DFT results

Zn$_3$In$_2$Se$_6$ in R3 was studied in WC, where its V/N equals 25.4 Å³/atom.